| formula | space group | case | method | remark | result |
|---|---|---|---|---|---|
| HfO2 | Pca21 | F on O's site next to Sc on Hf's site, charge -1, spin 1/2, on the O site with 3 Hf at a mean 2.10 Å, about C1 symmetry, nucleus: Hf with 7 O at 2.05 to 2.23 Å, 3.41 Å from the atom with the most spin | r2SCAN on HSE06 geometries | this charge is never the stable one; the electron may be partly the host's own | net spin on the atom (in its Voronoi cell) 0.022 electrons |
| amorphous In-Ga-Zn oxide (In:Ga:Zn = 3:2:1) | - | O atom (bonded to 1 In, 1 Ga and 1 Zn at 1.95 to 2.15 Å), defect-free, quenched sample 4 | r²SCAN | such values missed their lab check; a learned potential made the glass | quadrupole coupling C_Q of ¹⁷O 3.47 MHz; field-gradient asymmetry η 0.68 |
| C at an interstitial site near the interface of nitrided SiO2 on 4H-SiC(11-20) | - | 0.9 Å into a-SiO2 from interface 2, q = +2: 1 N neighbours, q = -2: 1 H + 1 O + 2 Si neighbours | HSE06 | one site in one model; this method missed its lab check | transition level above valence band of 4H-SiC (+1/0) 0.16 eV; transition level below conduction band of 4H-SiC (+1/0) 2.98 eV; transition level above valence band of amorphous SiO2 (+1/0) 2.75 eV; transition level below conduction band of amorphous SiO2 (+1/0) 4.72 eV |
| clean (110) surface of tungsten | - | O atom (bonded to C, and to W of the surface) of intact adsorbed W(CO)6, areal coverage of 0.88 per square nanometer | PBEsol ΔSCF on r2SCAN+rVV10 geometries | its lab check passed, but had no case like this; partly dissociated, with a bond stretched by over 18%; at best metastable, as a reacted form is lower | core-level O 1s binding energy (from the Fermi level, calibrated to one measured line) 531.21 eV |
| non-crystalline MgSiO3 | - | reaction Si-O + H2 → Si-H + H-O of one molecule with one Si-O bond, one site chosen for a low-lying TS, bond length 1.65 Å, attacked Si neighbors: 4 O, leaving O neighbors: 1 Si + 2 Mg, angles to the bond: 93°, 113° | PBE0-D3(BJ) on r2SCAN+rVV10 geometries | a learned potential made the glass | computed gap of the cell at Γ (before the molecule comes) 6.43 eV; computed gap of the cell at Γ (with the molecule beside it, before it reacts) 6.54 eV; computed gap of the cell at Γ (in the product) 6.40 eV |
| NbN | P-6m2 | Be migration by the vacancy mechanism, on Nb's site, paired with a vacancy of Nb | RPBE on r2SCAN geometries | not checked against measurements; activation energies built on it missed their lab check | migration barrier (within the (001) plane) 2.55 eV; upper bound on the migration barrier (in all three dimensions) 2.60 eV; top of the highest hop in which the guest moves (above the lowest guest-vacancy pair) 0.74 eV |
| bixbyite In2O3 | Ia-3 | Mo on In's site next to a vacancy of In, on the In site with 6 O neighbours at a mean 2.19 Å and the In site with 6 O neighbours at a mean 2.19 Å, net spin 0 μB at charge +2 and 1 μB at charge +1, in a metastable form at charge +1 | HSE06 | one charge is never the lowest (negative U); such barriers missed their lab check, and real ones can be far lower | classical capture barrier from the configuration-coordinate curves (electron capture at charge +2) 0.07 eV |
| reaction Sc(CH3NCH2)(N(CH3)2)* → Sc(N(CH3)2)* + CH3NCH2* on Sc/Si-terminated ScSi(010) (axes c < a < b) | - | - | optB88-vdW//rev-vdW-DF2 | the same calculation in rev-vdW-DF2 missed its lab check | activation barrier from the adsorbed reactant 2.04 eV |
| zinc blende CdS | F-43m, cubic | palladium dopant on a cadmium site | r2SCAN with HSE06 band edges | such peaks were too low in GaN | emission peak if radiative (electron capture at charge +1) 1.06 eV |
| WC (tungsten carbide) | P-6m2, hexagonal | dissolved La, chemical potentials bounded by the elemental phases or spontaneous vacancy formation, competing compounds not considered | optB86b-vdW on r2SCAN geometries | the same calculation in r2SCAN missed its lab check; may not be converged with the cell's size; this route is in doubt | equilibrium activation energy of diffusion by W vacancies, from its most stable site (W-rich) 9.15 eV; equilibrium activation energy of diffusion by W vacancies, from its most stable site (C-rich) 8.66 eV |
| amorphous multicomponent oxide with In, Ga and Zn cations in a mole ratio of 1:1:4 | - | Ga atom (bonded to 4 O; 3.23 Å from the defect) at an O vacancy with one H 3.8 Å away (charge -1; as H on metal; the missing O was bonded to 1 In, 1 Ga and 2 Zn; the metals nearest to the vacant site are Zn at 1.6 Å, In at 1.6 Å, Zn at 2.1 Å, Zn at 2.4 Å and Ga at 2.9 Å) | r²SCAN | not checked against measurements; a learned potential made the glass; it may ionize in a larger cell; metals trap two of the electrons, and in HSE06 such forms are almost never as stable as charge +1; without the cell's charged background, about 0.2 eV higher per unit of positive charge; with the core hole its sign may differ | initial-state Ga 1s binding-energy shift (relative to its element's mean in the defect-free film) 0.24 eV; initial-state Ga 1s binding-energy shift (relative to the same atom without the defect) -0.24 eV |
| amorphous In-Ga oxide (In:Ga = 1:1) | - | In atom (neighbours O at 2.14, 2.14, 2.15, 2.15 and 2.19 Å; nearest metal Ga at 3.02 Å; 7.16 Å from the defect) at an O vacancy holding one H (charge 0; as H on metal; the missing O was bonded to 1 In and 2 Ga; nearest metals Ga at 1.8 Å, In at 2.1 Å, Ga at 2.8 Å, In at 3.5 Å and Ga at 3.7 Å) | r²SCAN | a learned potential made the glass; it may ionize in a larger cell; this form is never the stable one in HSE06 | net s spin on the atom (in its PAW sphere) 0.003 electrons; net p spin on the atom (in its PAW sphere) 0.001 electrons; net d spin on the atom (in its PAW sphere) 0.000 electrons |
| amorphous SiOₓ with x = 1.5 (modelled as Si44O66) | - | one N2 molecule, at one cell's bottleneck, in a ring of 10 Si and 9 O atoms, centred 2.48 Å from the nearest atom of the undisturbed glass, closest contact N to O 2.71 Å, at the transition state | r2SCAN+rVV10 | the glass is a bond-switching model | harmonic wavenumber of the guest with the glass held still (highest mode) 2500 cm-1; harmonic wavenumber of the guest with the glass held still (2nd highest mode) 190 cm-1; harmonic wavenumber of the guest with the glass held still (3rd highest mode) 170 cm-1; harmonic wavenumber of the guest with the glass held still (4th highest mode) 150 cm-1; harmonic wavenumber of the guest with the glass held still (5th highest mode) 130 cm-1 |
| (0001) surface of α-quartz SiO2 bearing 9.7 geminal silanols per nm² | - | band of the O-H stretch of hydrogen-bonded OH bonded to Si (the lower in wavenumber of 2 such; 2 modes per cell) at the reacting site before the step O-H* + SiMe3(NMe2) → O-SiMe3* + HNMe2, slab model with a cell area of 1.4 nm² | r2SCAN+rVV10 | - | mean length of the stretching bonds 0.980 Å; Cartesian force constant between the bond's two atoms (along the bond) 41.2 eV/Å²; hydrogen-bond length from H to O 1.79 Å |
| V_Si near the fully strained Si0.5Ge0.5/Si(001) heterointerface | - | z = 2.1 Å into Si0.5Ge0.5, with z = 0 at interface 1, site surrounded by 1 Ge and 3 Si nearest neighbours | HSE06 | one site in one model; this method missed its lab check | effective correlation energy U (charge -1) 0.31 eV |
| wurtzite AlN | - | sulfur dopant on a nitrogen site next to a scandium dopant on an aluminum site, charge 0, spin 1/2, about Cs symmetry, nucleus: Al with 4 N at 1.85 to 1.95 Å, 2.81 Å from the atom with the most spin | DD-PBE0 on HSE06 geometries | - | quadrupole coupling eQVzz/h of ²⁷Al 3.44 MHz; net spin on the atom (in its Voronoi cell) 0.016 electrons |